DFT results

DFT-r2SCAN gives Al4SrBaO8 (No. 44) an average net Bader charge per Ba atom of 1.65 e, an average net Bader charge per Sr atom of 1.65 e, an average net Bader charge per Al atom of 2.56 e and an average net Bader charge per O atom of -1.69 e.